First-principles data

[r2SCAN] Ge2N3Na in Cm: ε_elec from r2SCAN = 4.76
[r2SCAN] CsAgO in Cmcm: ε_elec from r2SCAN = 4.08